Computed values

CdHgSTe (R3m, no. 160), (11-20) surface, 8.7 Å film | hybrid DFT (HSE06) | ionization potential: 5.87 eV
MoReS2Te2 (Imm2, no. 44), As atom occupying a S lattice site (As_S) (next to 2 Mo and 1 Re), 25% As | PW91+SOC (remark: doubtful: the average over energy may be far from the value at the Fermi level itself, and can even change the other way) | density of states within about 0.4 eV of the Fermi level: 0.513 states/eV per atom
TaW, (010)-oriented film, about 9 Å thick ({110} on the underlying cubic axes) | rSCAN | work function: 4.95 eV
TiNiSi4 (R-3m, no. 166) | SevenNet-l3i5 (machine-learned potential) | shear modulus (Hill average): 34.97 GPa | Young's modulus (Hill average): 95.20 GPa | elastic constant C11: 134.4 GPa | elastic constant C12: 97.99 GPa | elastic constant C13: 89.80 GPa | elastic constant C33: 225.7 GPa
lithium aluminum tetrafluoride (LiAlF4), (110)-oriented film, about 9 Å thick, with H for the outermost F | DFT (PBEsol) | ionization potential: 7.54 eV
CsCl-type SiRu (Pm-3m, no. 221), vanadium atom occupying a Si lattice site, 1 in 16 | DFT (PBE) | spin polarisation near the Fermi level: 33.65 %
Sr2HfZrO6 (P2_1/c, no. 14) | MACE-MPA-0 (machine-learned potential) (remark: without LO-TO splitting) | highest zone-center phonon frequency: 755 cm⁻¹
c-boron monophosphide, (110) surface, 4.8 Å film | DFT (PBEsol) (remark: doubtful: it includes the strain energy of another functional's geometry) | surface energy: 2.19 J/m²